According to r2SCAN ΔSCF on r2SCAN+rVV10 geometries, a surface Ru atom (bonded to H, 6 Al and 4 Ru; level with the adsorbate-free surface's top heavy atom) beside reacted SiH2I2 (split into SiH (on Ru), H (on Ru), I (on Ru) and I (on Al and Ru)) on bare RuAl(110) (coverage 1.00 per nm²) (remark: its lab check passed, but had no case like this; other products may be lower) has a core-level Ru 3d5/2 binding-energy shift (relative to the substrate's own line) of -0.09 eV, an initial-state part of the Ru 3d5/2 shift (relative to the substrate's own line) of 0.03 eV and a final-state (screening) part of the Ru 3d5/2 shift (relative to the substrate's own line) of -0.12 eV.